Calculated properties

[r2SCAN-D4//ωB97X-D3(BJ)] dissociative electron capture by gaseous CClBr2 to give CClBr + Br⁻ (remark: not checked against measurements): thermochemical threshold at 0 K = -0.87 eV
[rev-vdW-DF2] H/Ge(110) (H-capped everywhere but the reacting site), band of the antisymmetric deformation of GeH3 bonded to Ge (2 modes per cell) at the reacting site after the step GeH4(g) → GeH3* + H* (at two bonded surface atoms (bare Ge and bare Ge)), supercell cross-section 1.4 nm² (remark: not checked against measurements; the product may have lower forms): IR intensity per cell from the dynamic dipole normal to the surface = 3.0 km/mol
[DFT-r2SCAN] amorphous form of Ga2O3, O atom (bonded to 3 Ga; 3.95 Å from the defect) (the lower in shift of 2 such) at an O vacancy holding one H (charge +1; as H on metal; the missing O was bonded to 4 Ga; nearest metals Ga at 1.8 Å, Ga at 2.1 Å, Ga at 2.2 Å, Ga at 2.3 Å and Ga at 3.4 Å) (remark: not checked against measurements; a learned potential made the glass; without the cell's charged background, about 0.2 eV higher per unit of positive charge; with the core hole its sign may differ): initial-state contribution to the O 1s binding energy shift from the average over O atoms in the defect-free film = 0.42 eV, defect-induced initial-state shift in the O 1s binding energy of the same atom = 0.04 eV
[PBEsol ΔSCF on r2SCAN geometries] wurtzite ZnO in P63mc, Au on Zn's site, charge +1, atom: Zn with 3 O at 1.90 Å, 5.4 Å from the defect (remark: such values missed their lab check, which had only other elements): Zn 2p core-level binding energy shift from the defect-free crystal = 1.09 eV
[RPBE] Ru self-diffusion along the coincidence interface of Ru(0001) with N-terminated wurtzite AlN(000-1), 4:3 heterointerface supercell, azimuthal angle 30°, misfit strain of 0.5% and 0.5% accommodated in AlN (remark: the same calculation in r2SCAN missed its lab check; an idealized interface): Q along [2-1-10] (formation + migration) = 2.70 eV, Q along [01-10] (formation + migration) = 2.70 eV, activation energy in the easiest direction minus the bulk value = -2.21 eV
[rev-vdW-DF2 on r2SCAN+rVV10 geometries] one Na atom on free-standing monolayer 1T-PtS2 with two S vacancies, one in each face and as close as they can be (remark: not checked against measurements; the empty opening is metastable): through-sheet diffusion barrier from where the atom lands = 2.50 eV
[transition-state theory on HSE06-D3(BJ)//r2SCAN+rVV10] amorphous HfO2 with 6.7 OH per nm², hexafluoroacetylacetone (enol) adsorbed, 1.19 nm² cell (remark: not checked against measurements; one patch of a glass that a learned potential made): Arrhenius activation energy for molecular desorption (250 °C) = 0.98 eV, log10 of the molecular desorption rate constant in s⁻¹ at 150 °C = 6.4, log10 of the molecular desorption rate constant in s⁻¹ at 250 °C = 8.6, log10 of the molecular desorption rate constant in s⁻¹ at 350 °C = 10.1, log10 of the molecular desorption rate constant in s⁻¹ at 450 °C = 11.2
[DFT-r2SCAN] Al on Ga's site near the interface of amorphous Al2O3 on amorphous InGaZnO4, 2.2 Å into the amorphous InGaZnO4 from interface 1 (remark: one site in one model; includes a wider rearrangement of the stack; the same calculation in HSE06 missed its lab check): ε(+2/0) − E_VBM, a-InGaZnO4 = 0.44 eV
[DFT-r2SCAN] F on O's site in amorphous In-Zn oxide (In:Zn = 1:3), mean over sites, Fermi level at the conduction band minimum, against ½F2 and ½O2 (remark: a learned potential made the glass; not checked against measurements; some sites trap no further electrons): charged-state formation energy (q = +1) = -1.30 eV
[DD-PBE0] fluorine substituting for oxygen in amorphous indium gallium zinc oxide (In:Ga:Zn = 5:1:6), at the oxygen site with four zinc nearest neighbours at 1.91, 1.93, 1.94 and 1.98 Å prior to defect formation (remark: a learned potential made the glass; not checked against measurements; one site in one model): V_O filling energy per ½F2 (charge 0 vacant, +1 occupied, ε_F at the CBM, negative if energy is released) = -4.09 eV, V_O filling energy per ½F2 (charge +2 vacant, +1 occupied, ε_F at the CBM, negative if energy is released) = -4.94 eV
[HSE06-D3(BJ)//r2SCAN+rVV10] amorphous Al2O3 film surface with an areal OH density of 7.2/nm², reaction O-H* + MoO2Cl2 → O-MoO2Cl* + HCl at a full inhibitor layer of butylphosphonic acid (bound by BuPO3H2 + OH* → PC4H10O3* + H2O; 5.4 per nm²), simulation cell cross-section 1.11 nm² (remark: not checked against measurements; from a constrained structure, not a true saddle; one patch of a glass that a learned potential made; the reference layer relaxed to a lower form; the slab has a lower form): transition-state level, with the zero of energy at the separated reactants = 5.19 eV, activation barrier from the adsorbed state = 5.65 eV
[DFT-r2SCAN] V_O in amorphous In-Ga-O (In:Ga = 1:5 at. ratio), structure 8, 180 atoms per cell (remark: a learned potential made the glass; not checked against measurements): percolation barrier for migration, referenced to the deepest site, charge +2 = 1.52 eV
[RPBE ΔSCF on r2SCAN+rVV10 geometries] bare RuAl(110), N atom (bonded to 2 C and Ta; one of 3 alike) of intact adsorbed Ta(NMe2)5, coverage 1.00 per nm² (remark: not checked against measurements; at best metastable, as a reacted form is lower): core-level N 1s binding-energy shift (relative to N bonded to 2 C and Ta in gaseous Ta(NMe2)5, 1.45, 1.45 and 2.04 Å from its heavy neighbours, after adding the adsorbate-free surface's work function) = -0.30 eV
[rev-vdW-DF2//r2SCAN+rVV10] α-quartz SiO2(0001) surface with 9.7 geminal OH groups per nm², etch step (*O)Si(OH)3 + H2O(g) → *OH + Si(OH)4(g) (H2O breaking the last Si-O back bond, with a neighbouring group of the surface as the proton's relay; once the site has reacted with 1 H2O), supercell cross-section 1.44 nm² (remark: r2SCAN+rVV10 missed its lab check on barriers; a higher saddle may lie on the way): activation energy from the adsorbed state = 1.67 eV, transition-state energy minus the sum of the isolated reactant energies = 1.03 eV, transition-state energy relative to the adsorbed products = 1.28 eV
[ωB97M-V/C-PCM//B3LYP-D4] aqueous cleavage of the Si-O bond of Si((CH2)3NH2)(OH)2-OSiH3 (a cluster model of a low-k film or a silane's monolayer) by F⁻, with 3 extra explicit water molecules and 1 M etchant, via an associative route (remark: this method missed its lab check): ΔG of the reactant complex vs. separated reactants (25 °C) = 25.4 kJ mol⁻¹, Gibbs energy of activation Δ‡G for TS1 measured from the isolated reactants (formation of the Si-F bond, 25 °C) = 51.5 kJ mol⁻¹, Gibbs free energy of the intermediate (adduct) relative to the separated reactants at 25 °C = 47.3 kJ mol⁻¹, ΔG of TS2 vs. separated reactants (Si–O cleavage, 25 °C) = 68.6 kJ mol⁻¹, relative Gibbs energy of the post-reaction complex (25 °C, separated reactants as zero) = 38.0 kJ mol⁻¹
[r2SCAN+rVV10] silicon (100)-(2×1) surface, dimer dangling bonds each saturated by one H, reaction Si-H* + SiMe3(NEt2) → Si-SiMe3* + HNEt2 (ligand exchange on a hydrogen-ended surface), periodic surface cell, 1.18 nm² (remark: not checked against measurements): activation energy from the adsorbed state = 1.23 eV, ΔE‡ measured from the infinitely separated reactants = 0.68 eV, barrier for the back reaction of the adsorbed products = 0.95 eV, ΔE‡_overall, largest rise from any state to a subsequent one, desorption step included = 1.23 eV
[r2SCAN+rVV10] SiCl4 on bare NiSi(010), Miller indices referred to the Pnma cell with b as the short axis, coverage 0.89 per nm², reacted: split into SiCl3 (on Ni and Si) and Cl (on Si), 1 Si-Cl bond opened (remark: not checked against measurements; the thin slab distorts; the surface is metastable, as it has a lower form; other products may be lower): ΔE_ads, reactive, from the gas phase (exothermic < 0) = -2.17 eV
[transition-state theory on r2SCAN+rVV10] amorphous Si2N2O with 1.7 NH2, 3.4 OH and 3.4 NH per nm², HfCl4 adsorbed on a full inhibitor layer of (dimethylamino)trimethylsilane (bound by SiMe3(NMe2) + H* → SiC3H9* + C2H7N; 2.5 per nm²), 1.18 nm² cell, gas at 10 Pa (remark: not checked against measurements; one patch of a glass that a learned potential made; the slab has a lower form; with estimated vibrations): log10 θ_eq of the intact molecule at 250 °C, neglecting reactions = -9.6
[r2SCAN+rVV10] MFM capacitor at 0 V (ferroelectric: tetragonal P4mm BaTiO3 (001), both electrodes: Ag (001)), 17 cation planes thick, ending in BaO, fcc Ag strained to fit the film, abrupt single-domain model, planes counted from the interface that the polarization points away from (remark: not checked against measurements): cation–anion polar displacement along the film normal in cation plane 1 = 0.17 Å, cation–anion polar displacement along the film normal in cation plane 2 = 0.05 Å, cation–anion polar displacement along the film normal in cation plane 3 = 0.10 Å, cation–anion polar displacement along the film normal in cation plane 4 = 0.09 Å, cation–anion polar displacement along the film normal in cation plane 5 = 0.08 Å, cation–anion polar displacement along the film normal in cation plane 6 = 0.09 Å
[PBE0-D3(BJ)] gaseous GeMe3(CH2tBu): dipole moment of the molecule, μ = 0.10 D, E_HOMO = -7.56 eV, theoretical HOMO/LUMO gap, ΔE_H-L = 7.27 eV, zero-point vibrational correction = 681.9 kJ mol⁻¹, standard entropy S° at 298 K = 494 J/(mol K), wavenumber of the strongest IR-active mode in the harmonic approximation = 839 cm^-1
[binary-encounter-Bethe (BEB) theory on Hartree-Fock orbitals with an ωB97M-V threshold] gaseous SeMe(SH), name: methyl(sulfanyl)selenium (remark: not checked against measurements): electron-impact ionization rate constant (Maxwellian EEDF, T_e = 2 eV) = 5.4e-16 m³/s, electron-impact ionization rate constant (Maxwellian EEDF, T_e = 3 eV) = 3.7e-15 m³/s, electron-impact ionization rate constant (Maxwellian EEDF, T_e = 5 eV) = 2e-14 m³/s, electron-impact ionization rate constant (Maxwellian EEDF, T_e = 10 eV) = 9.1e-14 m³/s
[HSE06 on r2SCAN geometries] a-InGaZnO4 obtained at a quenching rate of 270 K ps⁻¹, Ga atom (bonded to 4 O; 3.38 Å from the defect) at interstitial H (charge -1; as a hydroxyl; nearest metals Zn at 2.5 Å, Ga at 2.8 Å, In at 2.9 Å, Zn at 3.0 Å and Ga at 3.1 Å) (remark: such values missed their lab check; a learned potential made the glass; metals trap two of the electrons, and in HSE06 such forms are almost never as stable as charge +1; includes a lasting rearrangement of the glass; the sign means little, as η is near 1): ⁷¹Ga NMR quadrupolar coupling parameter C_Q = -16.2 MHz
[optB88-vdW//rev-vdW-DF2] the reaction Ir(EtCp)* → Ir(cyclo[C(CHCH3)CHCHCHCH])* + H* on Si-terminated IrSi(011) (axes b < a < c) (remark: the same calculation in rev-vdW-DF2 missed its lab check; the barrier may be too low, as DFT didn't follow the whole path): activation energy (E_a) relative to the adsorbed reactant state = 0.81 eV
[ωB97X-D3(BJ)] gaseous Fe(PF3)3⁺, quartet, cation of: tris(trifluorophosphine)iron: iron–phosphorus distance (centre to ligand) = 2.327 Å, smallest phosphorus–iron–phosphorus angle = 112 degrees, largest P–Fe–P bond angle = 114 degrees